We ran DFT-r2SCAN on Ag2Se in Cmce (on the lattice of Ag2Te) and found that its density of states within about 0.2 eV of the Fermi level is 0.035 states/eV per atom.